Computed values

Formula & Case & Theory & Remark & Result \\
\hline
(001)-oriented monoclinic HfO$_2$ between (001)-oriented Ti$_3$AlC electrodes & Al atom (bonded to 11 Ti at 2.81 to 2.97 Å; 3.1 Å from the defect's centre; 4.1 Å into the electrode from the electrode's other outer plane) at a Ti vacancy (4.1 Å into the electrode from the electrode's outer plane) in a stack & PBEsol ΔSCF on r2SCAN geometries & atoms' shifts narrowly missed their lab check; one small model of the interface; the stack's own moments are left out; the frozen core made Al's shifts 12% off in test molecules & Al 2p core-level shift (CLS) referenced to the mean binding energy within the electrode in the absence of the defect -0.15 eV; initial-state component of the Al 2p binding-energy shift, referenced to the average peak position inside the electrode in the defect-free structure -0.11 eV; final-state shift ΔE$_{final}$(Al 2p) from the defect-free electrode-interior average -0.04 eV \\
a-HfO$_2$-coated a-Al$_2$O$_3$ & Al atom (bonded to 4 O at 1.70 to 1.84 Å; 2.6 Å from the defect's centre; 4.4 Å into the amorphous Al2O3 from the interface) at an O vacancy (charge +2; 5.1 Å into the amorphous Al2O3 from the interface) in a stack & HSE06 ΔSCF & atoms' shifts narrowly missed their lab check; one small model of the interface; includes a wider rearrangement of the stack; the frozen core made Al's shifts 12% off in test molecules & Al 2p core-level shift relative to the same atom in the defect-free structure 1.57 eV \\